Calculated properties

With optB88-vdW, we obtain for monoclinic Sr₂LaTaO₆ in C2/m an E_form of -3.5 eV per atom.